Simulation summary

Formula; Theory; Result
O adsorbed on monolayer Re on Pd(111); PET-MAD (a learned potential); "E_ads(O) at 1/4 ML -4.62 eV; differential O adsorption energy from 1/4 to 1/2 ML -4.38 eV; differential O chemisorption energy (1/2 → 1 ML) -3.88 eV; perpendicular O vibrational frequency at 1/4 ML 498 cm^-1"
Ru (10-11) GB co-doped with O (interstitial position 1) and S (large-volume substitutional position); PET-MAD (a learned potential); "segregation energy per defect -1.16 eV; EGB -2.41 J m-2; excess volume ΔV/A 1.83 Å"
substitutional selenium impurity at the amorphous-Ti0.50Si0.50-on-Si contact (sample 1, atomic plane 1, Si site 1, first shell of 2 Ti and 4 Si); r2SCAN (our DFT code, unrelaxed); "segregation energy with respect to a bulk site -0.956 eV; change in electron Schottky barrier height -0.0861 eV"
gallium impurity occupying silicon site 1 in plane 3, surrounded by 4 Si, at an amorphous Ti0.50Si0.50 contact on silicon (sample 26); PET-MAD (a learned potential, unrelaxed); segregation energy with respect to a bulk site -0.515 eV
O on Ag(111) under +1% strain; BEEF-vdW (Quantum ESPRESSO); "E_ads(O) at 1/4 ML -0.28 eV; differential O adsorption energy from 1/4 to 1/2 ML 0.637 eV; work function change at 1/4 ML 1.24 eV; perpendicular O vibrational frequency at 1/4 ML 337 cm^-1"
Sb-on-Si substitution with 2 Ti and 4 Si neighbours in the film of the a-Ti0.33Si0.67-on-Si contact (site 2, sample 4); PET-MAD (a learned potential, unrelaxed); segregation energy with respect to a bulk site 0.336 eV
Σ3(112) boundary in rhodium with one atom removed from the tightest site per 6-fold cell; PET-MAD (a learned potential); "segregation energy per defect -0.0612 eV; EGB 1.15 J m-2; excess volume ΔV/A 0.285 Å"
oxygen on a monolayer of Ni on Co(0001) at +2% strain; PET-MAD (a learned potential); "E_ads(O) at 1/4 ML -3.55 eV; differential O adsorption energy from 1/4 to 1/2 ML -2.63 eV; differential O chemisorption energy (1/2 → 1 ML) -0.907 eV; perpendicular O vibrational frequency at 1/4 ML 536 cm^-1"
insertion of AlF into the H3Si–NH2 bond; r2SCAN (PySCF); "binding energy (BE) of the intermediate complex 29.81 kJ mol⁻¹; energy of the insertion transition state relative to the free reactants 44.77 kJ mol⁻¹; product energy relative to separated reactants -129.09 kJ mol⁻¹"
zirconium (0001) surface with adsorbed O from an O2 exposure of 1 × 10⁻⁶ Torr·s at 400 K; r2SCAN (VASP); "adsorption energy of the last-adsorbed oxygen atoms -6.31 eV; average O adsorption energy -6.31 eV"
oxygen on a monolayer of Ir on Rh on Ir(111); PET-MAD (a learned potential); "E_ads(O) at 1/4 ML -2.96 eV; differential O adsorption energy from 1/4 to 1/2 ML -2.30 eV; differential O chemisorption energy (1/2 → 1 ML) -0.892 eV; perpendicular O vibrational frequency at 1/4 ML 509 cm^-1"
O/Mg/Pb/Mg(0001) at +6% strain; r2SCAN (our DFT code, free layers: 2, k points: 12, layers: 4, spin orbit: False); "E_ads(O) at 1/4 ML -4.55 eV; differential O adsorption energy from 1/4 to 1/2 ML -4.79 eV"
Ru (10-12) grain boundary; LDA (SIESTA, unrelaxed, minimal basis); area-specific resistance 0.3622 fΩ m²
sample 23 of the junction between amorphous Ti0.50Si0.50 and the underlying Si with one Sn atom in an interstice of the film (site 1, coordination shell of 4 Ti and 5 Si); r2SCAN; "volume change on adding the dopant 18.0 Å^3; residual energy after dopant removal 0.00058 eV; size of the volume change retained after the dopant is taken out 0.030 Å^3"
platinum (111) surface with adsorbed O from an O2 exposure of 300 × 10⁻⁶ Torr·s at 250 K; kinetic Monte Carlo on r2SCAN (VASP); oxygen surface coverage 0.21 ML
O on Ir(111) under +4% strain; HSE06 (VASP); "E_ads(O) at 1/4 ML -1.71 eV; differential O adsorption energy from 1/4 to 1/2 ML -1.07 eV; differential O chemisorption energy (1/2 → 1 ML) -0.9 eV; work function change at 1/4 ML 0.017 eV"
Si hopping along Si⁰-Si³⁺-O at a Si(110)/SiO2 interface, model A (entry 1: Si-Si 2.33 Å, Si-O-Si 125°) at -0.1% strain; PET-MAD (a learned potential); "ΔE of the hop -1.25 eV; energy barrier for the hop 0.0911 eV"
atomic oxygen on the Be(0001) surface; r2SCAN (our DFT code); "E_ads(O) at 1/4 ML -3.98 eV; differential O adsorption energy from 1/4 to 1/2 ML -3.72 eV"
aluminum impurity occupying silicon site 1 in plane 3, surrounded by 4 Si, at an amorphous Mo0.33Si0.67 contact on silicon (sample 1); r2SCAN (VASP, relaxed); "segregation energy with respect to a bulk site -0.316 eV; change in electron Schottky barrier height 0.443 eV; volume change on adding the dopant 1.55 Å^3"
Ru (20-21) GB co-doped with C (interstitial position 1) and S (large-volume substitutional position); LDA (SIESTA, unrelaxed, minimal basis); area-specific resistance 0.5165 fΩ m²
O2 on a monolayer of Re on V(110) at -2.5% strain, with oxygen at 3/4 ML; BEEF-vdW (Quantum ESPRESSO); "dissociation barrier of O2 0.35 eV; energy of dissociative adsorption of O2 -3.60 eV"
Ge-site B impurity in an a-Ti0.50(Si,Ge)0.50 film contacting Si0.5Ge0.5 (site 3 of sample 3, coordination shell of 5 Ti and 2 Ge); HSE06+SOC; "segregation energy with respect to a bulk site -0.233 eV; change in electron Schottky barrier height -0.0534 eV"
Σ = 19 (116) CSL boundary in Mo with the second atomic arrangement; r2SCAN; "EGB 2.21 J m-2; excess volume ΔV/A 0.138 Å; area-specific resistance 0.8861 fΩ m²"
gold (111) surface with adsorbed O from an O2 exposure of 30 × 10⁻⁶ Torr·s at 400 K; BEEF-vdW (VASP); "adsorption energy of the last-adsorbed oxygen atoms 0.044 eV; average O adsorption energy -0.0040 eV"